DFT results

crystal; space group; functional; formation energy [eV per atom]
B4N3P; P-43m, cubic; optB88-vdW; -0.7